Sn3NiCa2 (space group Cm)
functional: r²SCAN
⟨V_Bader⟩(Ca): 15.0 Å3
⟨V_Bader⟩(Ni): 20.1 Å3
⟨V_Bader⟩(Sn): 32.1 Å3

Sn5Co2La4 (space group C2/m)
functional: r²SCAN
largest on-site spin moment (sphere-integrated): 1.67 μB

GdZnSn2 (space group P4/nmm)
functional: r²SCAN
volume scaling exponent of the magnetic moment: 0.01
bulk modulus: 63.3 GPa

Pt5Pd4Mo (space group P4/mmm)
functional: r²SCAN
average net Bader charge per Mo atom: 0.98 e
average net Bader charge per Pd atom: 0.11 e
average net Bader charge per Pt atom: -0.28 e

Na2TbTmSe4 (space group P2/m)
functional: r2SCAN+rVV10
average net Bader charge per Na atom: 0.86 e
average net Bader charge per Tb atom: 1.88 e
average net Bader charge per Tm atom: 1.91 e
average net Bader charge per Se atom: -1.38 e

Pd5LaCaAs2 (space group P4/mmm)
functional: r²SCAN
atomic volume: 18.5 Å^3/atom

Cu2Pd3Y (space group P6/mmm)
functional: r²SCAN
yttrium 4d density of states at the Fermi energy per eV per yttrium atom: 0.55
palladium 4d density of states at the Fermi energy per eV per palladium atom: 0.33
copper 3d density of states at the Fermi energy per eV per copper atom: 0.10

C13H19ClO4 (space group P21)
functional: r2SCAN+rVV10
energy separation ΔE to the next valence band: 0.00 eV